TiSi2 (Cmcm), Ti vacancy
functional: PBEsol + defect scattering theory
remark: not checked against measurements
direction-averaged residual resistivity per atomic percent in the dilute limit: 80.1 μΩ cm per at.%

initially bare NiO(100), after replacing 2.9 O per nm² by 2 Cl each, removal of one surface atom as NiCl2(g), 1.38 nm² cell
functional: r2SCAN+rVV10
remark: not checked against measurements; a rebuilt layer, which a real surface needn't reach; an upper bound
minimum removal energy over the sites sampled, any ligands coming from the surface: 2.53 eV

buckhornite (Pb2BiAuTe2S3), at the r2SCAN equilibrium geometry, lattice constants ordered a < c < b
functional: HSE06 + Boltzmann transport with a constant mean free path
remark: the same calculation in r2SCAN missed its lab check; without dispersion, so weakly bound layers or chains may lie too far apart; so anisotropic that a polycrystal's value can lie far from the mean; numerically unsure, as it hardly conducts in one direction
ordinary low-field Hall coefficient RH for B ∥ a at 295 K (negative for electrons): 3.88 ×10⁻¹⁰ m³/C
weak-field ordinary Hall coefficient at 295 K with the magnetic field along the b axis: 20.6 ×10⁻¹⁰ m³/C
low-field ordinary RH (295 K, H ∥ c): -24.9 ×10⁻¹⁰ m³/C
direction-averaged initial slope dρ_H/dB of the ordinary Hall resistivity at 295 K (negative if electron-like): -0.145 ×10⁻¹⁰ m³/C

perovskite-structured CaTiO3, (111) film clamped to the lattice of SrRuO3, space group Pc, pseudocubic axes a ≤ b ≤ c, single domain at 0 K and fixed strain
functional: DFT-PBEsol
remark: the same calculation in r2SCAN+rVV10 missed its lab check; the field probably drives it into or near another form; the cell is polar, so this may be a frozen ferroelectric's response; r2SCAN+rVV10 missed a lab check of how strain shifts anatase's soft mode; r2SCAN+rVV10 overestimates undoped CaTiO3's permittivity
out-of-plane ΔP at 1 MV/cm (softer polarity): 28.21 μC/cm²
stored energy density at an out-of-plane field of 1 MV/cm in the softer direction: 16.01 J/cm³

bare (111) face of copper, tetrakis(ethylmethylamido)hafnium adsorbed on a full inhibitor layer of 3-hexyne (bound by hexyne → C6H9* + ½ H2; 2.7 per nm²), less one molecule per cell,, 1.48 nm² periodic slab model
functional: transition-state theory on r2SCAN+rVV10
remark: not checked against measurements; with estimated vibrations
activation energy of non-dissociative desorption at 250 °C (Arrhenius): 0.97 eV
log10(ν_des / s⁻¹) for desorption of the intact molecule at 250 °C: 20.4
log10 of the rate constant for non-dissociative desorption in s⁻¹ at 150 °C: 8.9
log10 of the rate constant for non-dissociative desorption in s⁻¹ at 250 °C: 11.1
log10 of the rate constant for non-dissociative desorption in s⁻¹ at 350 °C: 12.6

a free-standing (112) film of 8 cation layers cut from tetragonal (P42/nmc) HfO2, indexed on a 3.6 × 3.6 × 5.2 Å cell, at +3% biaxial strain, bare
functional: r2SCAN+rVV10
remark: not checked against measurements; the film left that phase as it relaxed, and what it became depends on the search
average bond length in cation layer 1 from the surface (averaged over both surfaces): 1.978 Å
average bond length in cation layer 2 from the surface (averaged over both surfaces): 2.062 Å
average bond length in cation layer 3 from the surface (averaged over both surfaces): 2.074 Å
average bond length in cation layer 4 from the surface (averaged over both surfaces): 2.076 Å

RuF(ads) on C-precovered Ru(0001) with an C areal density of 3.9 × 10^14 cm⁻², periodic surface cell of 1.02 square nanometres
functional: rev-vdW-DF2
remark: the search may have missed a lower arrangement of the layer
shortest adsorbate-surface Ru-Ru bond length: 2.47 Å
intra-adsorbate Ru–F bond length: 1.86 Å

an isolated pair of neutral Y and La atoms, lowest electronic state found
functional: scalar-relativistic r2SCAN
highest occupied orbital eigenvalue εH at 0.8 Å: -3.36 eV
highest occupied orbital eigenvalue εH at 0.9 Å: -2.66 eV
highest occupied orbital eigenvalue εH at 1 Å: -3.36 eV
highest occupied orbital eigenvalue εH at 1.1 Å: -3.31 eV
highest occupied orbital eigenvalue εH at 1.2 Å: -3.84 eV
highest occupied orbital eigenvalue εH at 1.3 Å: -3.55 eV